Simulation summary

Formula	Space group	Method	Volume [Å³/atom]
Ta3W2Ru	P3m1	MS0	16.1